* polar orthorhombic (Pca21) Hf0.5Zr0.5O2, clamped to the polar phase's (101) plane at +1% biaxial strain, in its own lowest orientation, one quasi-random Hf16Zr16O64 cell: LDA (remark: not checked against measurements) pseudocubic short-axis length 5.008 Å, second-longest pseudocubic lattice parameter 5.047 Å, max(a$_{pc}$, b$_{pc}$, c$_{pc}$) 5.215 Å